[derived from HSE06, and from the study of a defect (r2SCAN+rVV10, against HSE06's band edges, with one trapped carrier's self-interaction removed)] CsAlTe2 (space group I-42d), beryllium at the aluminum position: impurity acceptor level depth, measured from the closest band edge = 0.65 eV
[derived from HSE06, and from the study of a defect (r2SCAN+rVV10, against HSE06's band edges)] Ba2CaH6 (space group Pnma), cesium at the barium position: impurity acceptor level depth, measured from the closest band edge = 1.75 eV